DFT results

r2SCAN+rVV10 run on (Mg, Ti) co-doped layered hexagonal AlN with 16.7% Mg and 16.7% Ti on the cation sites, layers held flat, pinned to the wurtzite polymorph's (0001) surface mesh, biaxial in-plane strain of 0%, cation disorder from a single Al32Mg8Ti8N48 SQS finished: effective coordination number (ECN) of Al = 3.7, average bond distance of Al to its bonded neighbors = 1.845 Å, effective coordination number (ECN) of Mg = 4.1, average bond distance of Mg to its bonded neighbors = 1.982 Å, effective coordination number (ECN) of Ti = 4.0, average bond distance of Ti to its bonded neighbors = 1.903 Å
r2SCAN+rVV10 run on cubic rocksalt (B1) Al0.67Sc0.33N with magnesium and silicon substituting 2.08% and 2.08% of the cations, respectively, σ = 0, single SQS configuration, Al30Sc16SiMgN48 finished: effective coordination number (ECN) of Al = 5.8, average bond distance of Al to its bonded neighbors = 2.067 Å, effective coordination number (ECN) of Sc = 5.9, average bond distance of Sc to its bonded neighbors = 2.162 Å, effective coordination number (ECN) of Mg = 5.9, average bond distance of Mg to its bonded neighbors = 2.151 Å
r2SCAN+rVV10 run on zinc blende Al0.75Sc0.25N with Zn on 4.17% of the cation sites and Si on 4.17% of the cation sites, stress-free, one quasi-random Al32Sc12Si2Zn2N48 cell finished: effective coordination number (ECN) of Al = 4.0, average bond distance of Al to its bonded neighbors = 1.905 Å, effective coordination number (ECN) of Sc = 4.0, average bond distance of Sc to its bonded neighbors = 2.060 Å, effective coordination number (ECN) of Zn = 4.0, average bond distance of Zn to its bonded neighbors = 2.020 Å
r2SCAN+rVV10 run on cubic rocksalt (B1) AlN with beryllium and germanium substituting 12.5% and 12.5% of the cations, respectively, σ = 0, single SQS configuration, Al36Be6Ge6N48 finished: effective coordination number (ECN) of Al = 5.9, average bond distance of Al to its bonded neighbors = 2.015 Å, effective coordination number (ECN) of Ge = 5.9, average bond distance of Ge to its bonded neighbors = 1.996 Å, effective coordination number (ECN) of Be = 3.0, average bond distance of Be to its bonded neighbors = 1.766 Å
r2SCAN+rVV10 run on antipolar orthorhombic (Pbca) ZrO2 with Al on 12.5% of the cation sites and compensating vacancies on 3.12% of the O sites, with the dopants filling adjacent cation planes in turn, normal to the polar phase's a axis, Zr28Al4O62 supercell, cell shape and volume relaxed to zero stress finished: effective coordination number (ECN) of Al = 5.1, average bond distance of Al to its bonded neighbors = 1.907 Å, effective coordination number (ECN) of Zr = 6.7, average bond distance of Zr to its bonded neighbors = 2.141 Å, effective coordination number (ECN) of O = 3.2, average bond distance of O to its bonded neighbors = 2.103 Å
r2SCAN+rVV10 run on sphalerite-type AlN with In and Gd occupying 12.5% and 12.5% of the cation sublattice, respectively, σ = 0, single SQS configuration, Al36In6Gd6N48 finished: effective coordination number (ECN) of Al = 4.0, average bond distance of Al to its bonded neighbors = 1.911 Å, effective coordination number (ECN) of Gd = 4.0, average bond distance of Gd to its bonded neighbors = 2.232 Å, effective coordination number (ECN) of In = 4.0, average bond distance of In to its bonded neighbors = 2.136 Å
r2SCAN+rVV10 run on flat-constrained layered hexagonal Al0.67Sc0.33N with 4.17% As substitution on the anion sublattice, σ = 0, single SQS configuration, Al32Sc16N46As2 finished: effective coordination number (ECN) of Al = 4.4, average bond distance of Al to its bonded neighbors = 1.977 Å, effective coordination number (ECN) of Sc = 4.7, average bond distance of Sc to its bonded neighbors = 2.137 Å, effective coordination number (ECN) of N = 4.5, average bond distance of N to its bonded neighbors = 2.016 Å
r2SCAN+rVV10 run on B3 (zinc blende) Al0.75Sc0.25N substitutionally doped with 4.17 cation% Ca and 4.17 anion% O, σ = 0, single SQS configuration, Al34Sc12Ca2N46O2 finished: effective coordination number (ECN) of Al = 4.0, average bond distance of Al to its bonded neighbors = 1.906 Å, effective coordination number (ECN) of Sc = 4.0, average bond distance of Sc to its bonded neighbors = 2.069 Å, effective coordination number (ECN) of Ca = 4.0, average bond distance of Ca to its bonded neighbors = 2.231 Å
r2SCAN+rVV10 run on layered hexagonal (held flat) AlN with Ca on 16.7% of the cation sites and Hf on 16.7% of the cation sites, clamped to the wurtzite phase's (0001) plane at 0% biaxial strain, one quasi-random Al32Ca8Hf8N48 cell finished: effective coordination number (ECN) of Al = 3.4, average bond distance of Al to its bonded neighbors = 1.855 Å, effective coordination number (ECN) of Ca = 4.5, average bond distance of Ca to its bonded neighbors = 2.208 Å, effective coordination number (ECN) of Hf = 4.2, average bond distance of Hf to its bonded neighbors = 2.044 Å
r2SCAN+rVV10 run on cubic rocksalt (B1) AlN with lithium and hafnium substituting 4.17% and 8.33% of the cations, respectively, σ = 0, single SQS configuration, Al42Hf4Li2N48 finished: effective coordination number (ECN) of Al = 5.8, average bond distance of Al to its bonded neighbors = 2.030 Å, effective coordination number (ECN) of Li = 5.9, average bond distance of Li to its bonded neighbors = 2.141 Å, effective coordination number (ECN) of Hf = 5.9, average bond distance of Hf to its bonded neighbors = 2.120 Å